Simulation summary

vdW-DF2 gives Ti3NbCo4Cu2 [Amm2] a calculated electronic band gap of 0.0 eV.
r²SCANh gives Ag4AlGa3Se8 [P1] a calculated electronic band gap of 1.7 eV.
DFT (PBEsol) gives RbTlAu2I4 [I222] a calculated electronic band gap of 2.2 eV.
HISS+SOC predicts that the (001) surface of BaMoO4 [P21/m] (14.9 Å film) has a calculated electronic band gap of 6.4 eV. Experimentally, bulk BaMoO4 (scheelite, I41/a) has an optical gap of 4.3 eV (powder, solid-state synthesis at 900 C, crystallite size 154 nm, UV-Vis absorption).
r²SCAN+rVV10 predicts that a (110)-oriented surface of V3W6Cr2 [C2/m] (4.2 Å film) has a calculated electronic band gap of 0.0 eV.
hybrid DFT (HSE06) gives a 2D sheet of Pb3CdSSe3 [Imm2] (1 layer) a calculated electronic band gap of 1.7 eV.
WC gives a (010)-oriented surface of ScZr4In [Cmmm] (21.2 Å film) a calculated electronic band gap of 0.0 eV.
optPBE-vdW gives the (10-10) surface of Zr3O [R-3c] (8.1 Å film) a calculated electronic band gap of 0.0 eV.
r²SCAN+D3(BJ)-ATM predicts that BaPd2Sn2 [P4/nmm] has a calculated electronic band gap of 0.0 eV.
DFT (PBEsol) predicts that a (100)-oriented surface of HfTi2Al2 [P4/mbm] (3.7 Å film) has a calculated electronic band gap of 0.0 eV.
hybrid DFT (HSE06) gives a (100)-oriented surface of zircon-type GdVO4 (10.8 Å film) a calculated electronic band gap of 4.2 eV.
DFT (r2SCAN) gives Sr4SbTe2Cl [I4/mmm] a calculated electronic band gap of 1.4 eV.
HISS predicts that a (100)-oriented surface of VRh2Pt [Ama2] (6.5 Å film) has a calculated electronic band gap of 0.0 eV.
HSE12 gives a 2D sheet of Ti2PdS6 [P-1] (1 layer) a calculated electronic band gap of 1.4 eV.
PBEsol+DMFT gives LiFeTi2O6 [R3] (remark: not the ground state) a calculated electronic band gap of 2.7 eV.
rVV10 predicts that a (100)-oriented surface of U2Ir2In [P4/mbm] (11.4 Å film) has a calculated electronic band gap of 0.0 eV.